Simulation summary

SrIn2S4 [Cccm], +4.5% shear strain between [010] and [100]; PW91 (remark: doubtful); mean electron mass: 0.28 m_e
Ge2SeTe [Cm], Cm order with 39% unlike pairs; GLLB-SC (remark: doubtful); mean electron mass: 0.23 m_e